Crystal, Space group, Method, Result
orthorhombic Al2 Po4 Sr1, "Cccm, No. 66", r²SCAN+rVV10, mean Bader charge (Sr) 1.49 e; mean Bader charge (Al) 1.77 e; mean Bader charge (Po) -1.26 e
monoclinic Cu1 Eu2 H4 O12 S2, "P21/c, No. 14", r2SCAN, elastic constant (C46) -5.3 GPa
YFeCo3B, P6/mmm, r2SCAN, resistivity times mean free path along worst axis 20.8 ×10⁻¹⁶ Ω m²
tetragonal hafnium palladium copper silicide (HfPdCuSi2), "I-4m2, No. 119", r2SCAN, mean Bader basin volume (Hf) 14.3 Å³; mean Bader basin volume (Pd) 17.6 Å³; mean Bader basin volume (Cu) 12.0 Å³; mean Bader basin volume (Si) 15.0 Å³
hexagonal titanium monophosphide, "P63/mmc, No. 194", r2SCAN, nearest neighbours (Ti–P) 2.51 Å
tetragonal rhodium gallium silicide (Rh2GaSi), "P4/mmm, No. 123", r2SCAN, nearest neighbours (Rh–Si) 2.48 Å; nearest neighbours (Rh–Ga) 2.72 Å
RuRh3Pt12, P4/mmm, r2SCAN, states at the Fermi level per eV per atom of its element (Ru 4d) 1.05; states at the Fermi level per eV per atom of its element (Rh 4d) 2.07; states at the Fermi level per eV per atom of its element (Pt 5d) 1.40
orthorhombic copper zinc oxide (Cu2ZnO3), "Pmmn, No. 59", r²SCAN+U, largest spin moment within a sphere 0.63 μB; best other order less best altermagnet -60 meV per magnetic atom